Calculated properties

| Crystal | Space group | Case | Method | Remark | O height above the topmost atom of the film [Å] | Shortest O–Ru adsorbate–substrate distance [Å] |
|---|---|---|---|---|---|---|
| Ru (elemental ruthenium) | P63/mmc | isolated 0.68 nm thick (11-20) slab, 5 atomic layers, with 5 O atoms/nm² adsorbed in an ordered layer on the top face | r2SCAN | magnetic here, unlike the bulk, perhaps spuriously | 0.83 | 1.99 |